Relaxed structures from a DFT study of Co (P63/mmc); in biaxial tension in (10-10)

They can include metastable forms, forms that only their symmetry keeps from distorting, and reference structures, such as a clean host or a free molecule. Many lattices were held, and may come from another functional.

The crystal (Co, net moment 3.2 μB), relaxed in PBEsol with its biaxial tensile strain held at 0.8% and its other strains free:
{"group": "Cmcm", "cell": {"a": 2.477, "b": 4.231, "c": 4.001}, "sites": [["Co", "4c", 0, 0.3317, 0.75]]}

The crystal (Co, net moment 3.2 μB), relaxed in PBEsol with its biaxial tensile strain held at 2% and its other strains free:
{"group": "Cmcm", "cell": {"a": 2.506, "b": 4.193, "c": 4.048}, "sites": [["Co", "4c", 0, 0.1709, 0.25]]}

The crystal (Co, net moment 3.2 μB), relaxed in PBEsol with its biaxial tensile strain held at 4% and its other strains free:
{"group": "Cmcm", "cell": {"a": 2.556, "b": 4.132, "c": 4.128}, "sites": [["Co", "4c", 0, 0.1759, 0.25]]}

The crystal (Co, net moment 3.3 μB), relaxed in PBEsol with its biaxial tensile strain held at 6% and its other strains free:
{"group": "Cmcm", "cell": {"a": 2.605, "b": 4.075, "c": 4.207}, "sites": [["Co", "4c", 0, 0.1803, 0.75]]}

The crystal (Co, net moment 3.4 μB), relaxed in PBEsol with its biaxial tensile strain held at 8% and its other strains free:
{"group": "Cmcm", "cell": {"a": 2.654, "b": 4.016, "c": 4.286}, "sites": [["Co", "4c", 0, 0.1839, 0.25]]}

The crystal (Co, net moment 3.5 μB), relaxed in PBEsol with its biaxial tensile strain held at 10% and its other strains free:
{"group": "Cmcm", "cell": {"a": 2.703, "b": 3.946, "c": 4.366}, "sites": [["Co", "4c", 0, 0.1901, 0.25]]}

The crystal (Co, net moment 3.6 μB), relaxed in PBEsol with its biaxial tensile strain held at 14% and its other strains free:
{"group": "Cmcm", "cell": {"a": 2.801, "b": 3.796, "c": 4.524}, "sites": [["Co", "4c", 0, 0.2503, 0.75]]}

The crystal (Co, net moment 3.6 μB), relaxed in PBEsol with its biaxial tensile strain held at 13% and its other strains free:
{"group": "Cmcm", "cell": {"a": 2.777, "b": 3.824, "c": 4.485}, "sites": [["Co", "4c", 0, 0.2638, 0.75]]}

The crystal (Co, net moment 3.5 μB), relaxed in PBEsol with its biaxial tensile strain held at 12% and its other strains free:
{"group": "Cmcm", "cell": {"a": 2.752, "b": 3.869, "c": 4.445}, "sites": [["Co", "4c", 0, 0.2043, 0.25]]}

The crystal (Co, net moment 3.5 μB), relaxed in PBEsol with its biaxial tensile strain held at 11.44% and its other strains free:
{"group": "Cmcm", "cell": {"a": 2.738, "b": 3.891, "c": 4.423}, "sites": [["Co", "4c", 0, 0.3008, 0.75]]}

The crystal (Co, net moment 3.5 μB), relaxed in r2SCAN with its biaxial tensile strain held at 0.8% and its other strains free:
{"group": "Cmcm", "cell": {"a": 2.489, "b": 4.242, "c": 4.046}, "sites": [["Co", "4c", 0, 0.3289, 0.75]]}

The crystal (Co, net moment 3.6 μB), relaxed in r2SCAN with its biaxial tensile strain held at 2% and its other strains free:
{"group": "Cmcm", "cell": {"a": 2.519, "b": 4.193, "c": 4.094}, "sites": [["Co", "4c", 0, 0.1792, 0.75]]}

The crystal (Co, net moment 3.5 μB), relaxed in r2SCAN with its biaxial tensile strain held at 1.4% and its other strains free:
{"group": "Cmcm", "cell": {"a": 2.504, "b": 4.217, "c": 4.07}, "sites": [["Co", "4c", 0, 0.1748, 0.25]]}

The crystal (Co, net moment 3.5 μB), relaxed in r2SCAN with its biaxial tensile strain held at 1.7% and its other strains free:
{"group": "Cmcm", "cell": {"a": 2.511, "b": 4.205, "c": 4.082}, "sites": [["Co", "4c", 0, 0.1769, 0.25]]}

The crystal (Co, net moment 3.6 μB), relaxed in r2SCAN with its biaxial tensile strain held at 2.25% and its other strains free:
{"group": "Cmcm", "cell": {"a": 2.525, "b": 4.181, "c": 4.104}, "sites": [["Co", "4c", 0, 0.3178, 0.25]]}

The crystal (Co, net moment 3.3 μB), relaxed in RPBE with its biaxial tensile strain held at 0.8% and its other strains free:
{"group": "Cmcm", "cell": {"a": 2.536, "b": 4.331, "c": 4.104}, "sites": [["Co", "4c", 0, 0.3315, 0.75]]}

The crystal (Co, net moment 3.3 μB), relaxed in RPBE with its biaxial tensile strain held at 2% and its other strains free:
{"group": "Cmcm", "cell": {"a": 2.567, "b": 4.291, "c": 4.153}, "sites": [["Co", "4c", 0, 0.3283, 0.75]]}

The crystal (Co, net moment 3.4 μB), relaxed in RPBE with its biaxial tensile strain held at 4% and its other strains free:
{"group": "Cmcm", "cell": {"a": 2.617, "b": 4.231, "c": 4.234}, "sites": [["Co", "4c", 0, 0.323, 0.75]]}

The crystal (Co, net moment 3.4 μB), relaxed in RPBE with its biaxial tensile strain held at 6% and its other strains free:
{"group": "Cmcm", "cell": {"a": 2.667, "b": 4.17, "c": 4.315}, "sites": [["Co", "4c", 0, 0.3174, 0.75]]}

The crystal (Co, net moment 3.7 μB), relaxed in RPBE with its biaxial tensile strain held at 10% and its other strains free:
{"group": "Fmmm", "cell": {"a": 2.768, "b": 4.004, "c": 4.478}, "sites": [["Co", "4b", 0, 0, 0.5]]}

The crystal (Co, net moment 3.7 μB), relaxed in RPBE with its biaxial tensile strain held at 9.5% and its other strains free:
{"group": "Cmcm", "cell": {"a": 2.755, "b": 4.019, "c": 4.458}, "sites": [["Co", "4c", 0, 0.2498, 0.25]]}

The crystal (Co, net moment 3.6 μB), relaxed in RPBE with its biaxial tensile strain held at 9.25% and its other strains free:
{"group": "Cmcm", "cell": {"a": 2.749, "b": 4.025, "c": 4.448}, "sites": [["Co", "4c", 0, 0.2499, 0.25]]}

The crystal (Co, net moment 3.6 μB), relaxed in RPBE with its biaxial tensile strain held at 9% and its other strains free:
{"group": "Cmcm", "cell": {"a": 2.743, "b": 4.054, "c": 4.438}, "sites": [["Co", "4c", 0, 0.2972, 0.75]]}

The crystal (Co, net moment 3.5 μB), relaxed in RPBE with its biaxial tensile strain held at 8% and its other strains free:
{"group": "Cmcm", "cell": {"a": 2.718, "b": 4.098, "c": 4.397}, "sites": [["Co", "4c", 0, 0.3073, 0.75]]}

The crystal (Co, net moment 3.5 μB), relaxed in RPBE with its biaxial tensile strain held at 8.52% and its other strains free:
{"group": "Cmcm", "cell": {"a": 2.731, "b": 4.077, "c": 4.418}, "sites": [["Co", "4c", 0, 0.3037, 0.75]]}
